When interstitial F in 4H-SiC (P63mc) (4H polytype, charge -1, no free-carrier scattering, 1e20 defects/cm³, averaged over directions) is calculated with r2SCAN + T-matrix and Boltzmann transport (remark: this method missed its lab check on dopants that give free carriers; the defect's scattering is probably a little low), the κ_lat at 300 K with boundary scattering (L = 20 nm) is 27.3 W m-1 K-1, the κ_lat at 300 K with boundary scattering (L = 100 nm) is 66.7 W m-1 K-1 and the κ_lat at 300 K with boundary scattering (L = 1000 nm) is 149 W m-1 K-1.